Simulation summary

compound  space group  theory  mean free path of electrons at 300 K in r2SCAN [nm]
monoclinic Sc4GaS3  C2/m  phonons alone in r²SCAN, at 300 K  6.4
monoclinic Pd8Au2Al  C2/m  phonons alone in r²SCAN, at 300 K  12.6
tetragonal Sc2IrIn  P4/mmm  phonons alone in r²SCAN, at 300 K  6.3
monoclinic Sc2Ti3Si4  P21/c  phonons alone in r²SCAN, at 300 K  3.9
D022 TaGa3  -  phonons alone in r²SCAN, at 300 K  22.3
Y2Rh3In5  Cmc21  phonons alone in r²SCAN, at 300 K  3.5
orthorhombic LaRhGe2  Cmcm  phonons alone in r²SCAN, at 300 K  5.0
Ba2Nd3Te6  C2/m  phonons alone in r²SCAN, at 300 K  9.2
hexagonal SmAg2Zn3  P6/mmm  phonons alone in r²SCAN, at 300 K  6.4
cubic HfPd6Sn  Fm-3m  phonons alone in r²SCAN, at 300 K  18.5
monoclinic Sc5Se7  C2/m  phonons alone in r²SCAN, at 300 K  6.0
orthorhombic ordered Hf0.5Ti1.5N  Amm2  phonons alone in r²SCAN, at 300 K  5.2